compound  space group  case  theory  result
Ba2LaBiO6  C2/m, No. 12  under uniaxial strain of -4.5% in the [010] direction  r2SCAN  E(ε) − E(0) 15.22 meV/atom; σ (uniaxial, tension positive) -6.398 GPa
Sc4TiO8  C2/m  -0.75% biaxial strain in the (010) plane  PBEsol  E(ε) − E(0) 1.094 meV/atom; direction-averaged in-plane stress σip (positive for tension) -1.960 GPa